Q: What does PBEsol give for ordered Sc<sub>0.5</sub>Al<sub>0.5</sub>N (space group P3m1, no. 156) (+2.4% (0001) biaxial strain, out-of-plane dimension fixed)?
A: The mean distance to the closest neighbouring atom is 1.967 angstrom, the shortest bond length from N to its first coordination sphere is 1.902 angstrom and the longest N–neighbour distance in the first coordination sphere is 2.174 angstrom.